crystal & space group & case & functional & lowest q = 0 optical phonon frequency ν_opt (minus sign if imaginary) [cm^-1] \\
\hline
Lu2CCl2 & R-3m & at 4.5 GPa & rVV10 & 94.88 \\